Y7TaIr6Au2 in I4mm, close pair by r²SCAN+SOC -> density of states within about 0.4 eV of the Fermi energy 0.541 states/eV per atom
La3Cu4Zn7 in C2/m, V_Cu^{×} (9-fold site), supercell of 28 atoms by r²SCAN -> average outward relaxation of the first-neighbor shell around the defect 0.020 Å, largest displacement magnitude among host-lattice atoms 0.187 Å
Y4HfRh5 (110) in P4/mmm, 7.0 Å thick layer by r²SCAN+D3(BJ) -> E_surf 1.7 J/m2
Mg26MnSe27 in F-43m by PBEsol+U -> highest spin magnetic moment among all atomic sites 4.556 Bohr magnetons
HfZr2Ag (110) in P4/mmm, 8.9 Å thick layer by HSE06 (remark: doubtful: it includes the strain energy of another functional's geometry) -> E_surf 1.7 J/m2
Al4HfZr2C6 in R-3m by r²SCAN+SOC -> density of states within about 0.4 eV of the Fermi energy 0.145 states/eV per atom
Ni3CuSn3 in Cm, (010) surface, 6.1 Å film by r²SCAN+rVV10 -> density of states within about 0.2 eV of the Fermi energy 0.600 states/eV per atom
FePd2Ni5 in I4/mmm by MACE-MPA-0 (machine-learned potential) -> bulk elastic modulus 195 GPa
Ta7Mo in Cmmm by r²SCAN -> volume 18 Å³/atom
Sr2NiGe in R3m, (11-20) surface, 4.2 Å film by HSEsol -> workfunction 2.9 eV
pyrochlore yttrium iridate by AM05 -> density of states within about 0.4 eV of the Fermi energy 0.428 states/eV per atom
Ir3Co4 (001) in P-1, 11.6 Å thick layer by HSE06 (remark: doubtful: it includes the strain energy of another functional's geometry) -> E_surf 1.6 J/m2
Y2C3N6 in C2/m, Ge substituting for N (site 3 of 3), 1 in 18 by PBEsol (remark: doubtful) -> theoretical widest gap in the density of states around E_F 0.833 eV
ordered In0.8Al0.2As0.6Sb0.4 in R3m, Se_Sb (next to 4 In), substituted fraction x = 1/8 by PBEsol -> density of states within about 0.4 eV of the Fermi energy 0.128 states/eV per atom
Cu2HfAs2 in P-3m1 by PET-OMAD-S (machine-learned potential) -> volume 17 Å³/atom
VMo2B2 in P4/mbm by PBEsol -> single-crystal elastic constant C33 565.8 GPa, single-crystal elastic constant C44 221.2 GPa, ν (Hill average) 0.229, polycrystalline longitudinal sound velocity 8.415 km s⁻¹, transverse sound velocity v_t of the polycrystalline aggregate 4.989 km s⁻¹, Debye characteristic temperature from elastic data 748.3 K
MgSnIn4Se8 in R3m, V_In^{×} (6-fold site), 28-atom cell, μ_i = μ_i(pure element) by r²SCAN -> formation enthalpy 1.6 eV
Y4N2S2Se in C2/m by PET-MAD-S 1.6+D3(BJ) (machine-learned potential) -> Hill-averaged shear modulus G_H 44.52 GPa, VRH-averaged elastic modulus E 111.2 GPa, ν (Hill average) 0.249, polycrystalline longitudinal sound velocity 5.452 km s⁻¹, transverse sound velocity v_t of the polycrystalline aggregate 3.151 km s⁻¹, Debye characteristic temperature from elastic data 373.5 K
Ta4CN3 in P-6m2, O_N (site 1 of 2), substituted fraction x = 1/12 by MACE-MPA-0 (machine-learned potential) -> substitutional energy -0.5 eV
MgCo2P2 in I4/mmm, Pd_Co, substituted fraction x = 1/10 by r²SCAN+rVV10 -> density of states within about 0.4 eV of the Fermi energy 0.548 states/eV per atom
CaCo2Si2 (100) in I4/mmm, 5.8 Å thick layer by HSE06 -> density of states within about 0.2 eV of the Fermi energy 0.489 states/eV per atom
PbCd3Se4 in Cm by PBEsol -> bulk elastic modulus 34 GPa
ordered Ga0.625Al0.375Se0.5S0.5 in P3m1, V_S^{×} (site 2 of 4), supercell of 48 atoms by PBE0 -> theoretical widest gap in the density of states around E_F 1.731 eV, theoretical highest occupied to lowest unoccupied eigenvalue gap 1.731 eV
ZnCd3Ge2Pb2As8 in C2 by PBEsol -> density of states within about 0.4 eV of the Fermi energy 0.204 states/eV per atom, formation energy referenced to the I-42m phases of Zn2GePbAs4 and Cd2GePbAs4 3.042 meV atom⁻¹
titanium monosulphide (TiS) in P-6m2, C_S, substituted fraction x = 1/27 by HSE12s -> density of states within about 0.4 eV of the Fermi energy 0.213 states/eV per atom
YAu2Si2 in I4/mmm by AM05 -> density of states within about 0.4 eV of the Fermi energy 0.253 states/eV per atom
RuRhCoAl (11-20) in P3m1, 5.4 Å thick layer by HISS (remark: doubtful) -> workfunction 4.4 eV
ZrCo4Pd in F-43m, Ni substituting for Co, 1 in 16 by r²SCAN+rVV10 -> density of states within about 0.4 eV of the Fermi energy 0.946 states/eV per atom, spin polarization near the Fermi level -61.97 %, total magnetization of the cell 23.72 Bohr magnetons, highest spin magnetic moment among all atomic sites 1.828 Bohr magnetons
YLu2Sc3Pd6 in Immm by optB88-vdW (remark: doubtful: it includes the strain energy of another functional's geometry) -> formation energy -0.9 eV per atom
Cr5Ge3C in P63/mcm, Mn_Cr (8-fold site), substituted fraction x = 1/20 by PBEsol -> substitutional energy -0.1 eV
La2Pd4As3Te in P-4m2, neutral As-on-Pd antisite (site 3 of 3), 30-atom cell by PBEsol -> density of states within about 0.4 eV of the Fermi energy 0.464 states/eV per atom
half-Heusler HfPtPb (110), 4.5 Å thick layer by PET-MAD-S 1.6 (machine-learned potential) -> E_surf 1.4 J/m2